Compound, Space group, System, Functional, Result, experiment
triclinic SbPTe₂S₄, "P1, #1", same cell size and shape as AsPTe₂S₄, DFT-LDA, theoretical smallest direct gap 0.681 eV, -
rhombohedral Mg₄Pd₃Au, "R3̄m, #166", -, LAK, theoretical band gap 0.0 eV, -
tetragonal Na₂SnCl₄I₂, "I4/mmm, #139", -, r2SCAN meta-GGA, energy of formation -1.3 eV/atom, -
monoclinic SeO₂ (selenium dioxide), "Cc, #9", -, HSE06+D3, lattice constant a 7.992 Å; lattice constant b 13.58 Å; lattice constant c 4.295 Å; density 3.648 g/cm³; mean distance to the nearest neighbour 1.665 Å; β of the conventional cell 119.9 °, "SeO2 (selenolite, tetragonal, P42/mbc): density 4.161 g/cm³ (299 K, X-ray diffraction)"